Q: What does PET-OMat-S (machine-learned potential) give for ordered SnSe0.5Te0.5 (R-3m) (uniaxially strained by +3% along [1-100])?
A: The mean atomic volume is 30.4 A^3/atom.

Q: What does CHGNet 0.3.0 (machine-learned potential) give for ordered Pt2Ge0.5Si0.5 (C2/m) (at p = 6 GPa) (remark: doubtful)?
A: The mean atomic volume is 16.0 A^3/atom.